Calculated properties

Calculations on a (110) slab of ErRh3Si2 [Imma] (terminated by a half layer of Rh over Si) with r2SCAN meta-GGA yield an outward relaxation of surface Rh atoms relative to the slab center of -0.27 Å.
With r2SCAN meta-GGA, we obtain for the (010) surface of Y2CrS4 [Pca21] (ending in S (out of YCrS3) over YCrS2 (out of YCrS3) and Y) an outward relaxation of surface S atoms relative to the slab center of -0.54 Å.
Calculations on a (10-10) slab of AlZr4N3 [P6_3/mmc] (terminated by Al (out of AlZr2N2) over 2 Zr (out of Zr4N2), 2 N (out of AlZr2N2), AlZr2 (out of AlZr2N2), Zr2N2 (out of Zr4N2), Zr2N2 (out of AlZr2N2) and AlZr2N2) with r2SCAN meta-GGA yield an outward relaxation of surface Al atoms relative to the slab center of -0.47 Å.
With r2SCAN meta-GGA, we obtain for a (211) slab of La2NbO5 [I4/m] (terminated by O (out of 4 O) over 3 O (out of 4 O) and Nb) an outward relaxation of surface O atoms relative to the slab center of 0.30 Å.
With r2SCAN meta-GGA, we obtain for a (0001) slab of Ag2NiCr3Se8 [R-3m] (terminated by a half layer of Ni over Ag) an outward relaxation of surface Ni atoms relative to the slab center of -1.80 Å.
With r2SCAN meta-GGA, we obtain for a (010) slab of CoGaAl2 [Cmcm] (terminated by Ga over 2 Al) an outward relaxation of surface Ga atoms relative to the slab center of -0.20 Å.
With r2SCAN meta-GGA, we obtain for the (110) surface of Nb3P [I-4] (ending in Nb over Nb, Nb and P) an outward relaxation of surface Nb atoms relative to the slab center of -0.21 Å.
With r2SCAN meta-GGA, we obtain for a (001) slab of Ca3InN3 [Cmcm] (terminated by Ca3InN3 over Ca3InN3) an outward relaxation of surface In atoms relative to the slab center of 0.19 Å.